Compound, Case, Theory, Result
Pd_Rh in Rh(110) (site depth 4.0 Å), -, rev-vdW-DF2, Pd height above the topmost atoms of the clean surface -3.93 Å; off-center displacement of Pd 0.02 Å; shortest Pd–Rh distance 2.68 Å; Bader charge of the palladium atom -0.08 e; max. host atom displacement 0.04 Å
substitutional Pd on the Rh site 3.3 Å below the Si-terminated (011) surface of MnP-type RhSi, b < a < c setting, rev-vdW-DF2, Pd height above the topmost atoms of the clean surface -3.28 Å; off-center displacement of Pd 0.05 Å; shortest Pd–Si distance 2.44 Å; shortest Pd–Rh distance 2.82 Å; Bader charge of the palladium atom -0.62 e; max. host atom displacement 0.10 Å
one palladium atom incorporated on the nickel sublattice of NiAl at 1.4 Å below the aluminum-terminated (100) face, -, rev-vdW-DF2, Pd height above the topmost atoms of the clean surface -1.00 Å; off-center displacement of Pd 0.36 Å; shortest Pd–Al distance 2.49 Å; shortest Pd–Ni distance 2.89 Å; Bader charge of the palladium atom -2.07 e; max. host atom displacement 0.23 Å